DFT results

Within DFT-PBEsol, Rb2KAs (P63/mmc, #194) is found to have an elastic constant C33 of 26.56 GPa, an elastic constant C44 of 5.47 GPa, a Poisson's ratio (Voigt–Reuss–Hill average) of 0.284, a vL (polycrystal) of 2.700 km s⁻¹, a vt (polycrystal) of 1.484 km s⁻¹ and a Debye temperature ΘD from the average sound velocity of 144.4 K.
A 2D sheet of Sn4PtS10 (C2/m, #12) (1 layer) was studied in N12 (remark: doubtful: it includes the strain energy of another functional's geometry), where its formation energy equals -0.38 eV per atom.
Within HISS+SOC, the (010) face of ordered BeHg0.5Zn0.5Se2 (Cm, #8) (5.8 Å film) is found to have a valence band maximum below the vacuum level of 6.59 eV.
Within DFT-r2SCAN, In replacing Ge (InGe) (9-fold site) in CuCo2Ge2 (P2/c, #13) (1 in 12) is found to have a substitutional energy of 0.56 eV.
A neutral vacancy on the Cu sublattice (VCu) in KCuH2 (I-42d, #122) (32-atom cell) was studied in DFT-HSE06, where its computed largest energy gap near the Fermi level equals 3.032 eV and its computed energy separation between the highest filled and lowest empty states equals 0.000 eV.
Within DFT-PBEsol, the (001) face of Y6Ru5Ag (Immm, #71) (14.3 Å film) is found to have an electron work function of 3.68 eV.
Cr replacing Mo (CrMo) in MoN (molybdenum mononitride) (P3m1, #156) (1 in 18) was studied in r2SCAN+rVV10, where its average DOS within approximately ±0.4 eV of the Fermi level equals 0.520 states/eV per atom, its DOS spin polarization near EF equals 2.47 %, its total spin magnetic moment of the cell equals 2.719 μB and its maximum local spin moment equals 2.662 μB.
The (100) face of NaCa3Bi2H (Immm, #71) (11.5 Å film) was studied in HISS+SOC (remark: doubtful: it includes the strain energy of another functional's geometry), where its surface energy equals 0.89 J/m2.
Within DFT-HSE06, a neutral B interstitial in W2IrPt (P4/mmm) (36-atom cell) is found to have an average DOS within approximately ±0.4 eV of the Fermi level of 0.451 states/eV per atom.
V5MnFe4 (P4/mmm, #123) was studied in WC, where its magnetic moment per atom equals 0.28 μB/atom.
Within vdW-DF3-opt2, a slab cut parallel to the (100) plane of PdF4 (palladium tetrafluoride) (about 12 Å thick) is found to have a valence band maximum below the vacuum level of 8.88 eV.
A neutral Ag vacancy (next to 9 Ag and 3 Cu) in Ag2Cu2Al3 (R3m) (28-atom cell) was studied in MS-PBEl, where its average DOS within approximately ±0.4 eV of the Fermi level equals 0.294 states/eV per atom.
AgBi3O4Br2 (Amm2, #38) was studied in PBE0-1/3, where its computed largest energy gap near the Fermi level equals 4.377 eV and its computed energy separation between the highest filled and lowest empty states equals 4.377 eV.
Within DFT-PBEsol, F replacing O (FO) (site 1 of 2) in La2PbTiO6 (R3, #146) (1 in 24) is found to have a computed largest energy gap near the Fermi level of 1.802 eV and a computed energy separation between the highest filled and lowest empty states of 0.524 eV.
Within DFT-r2SCAN, W substituting for Cr in CrN (I4/m) (1 in 12) (remark: doubtful) is found to have a cell length c of 3.098 angstrom.
Li replacing Cd (LiCd) in ordered Mg0.5Cd0.25Hg0.25Se (P3m1, #156) (1 in 4) was studied in TASK (remark: doubtful: the moment doesn't fit the electron count, so bands are partly filled on this k-mesh), where its total spin magnetic moment of the cell equals 0.569 μB and its maximum local spin moment equals 0.060 μB.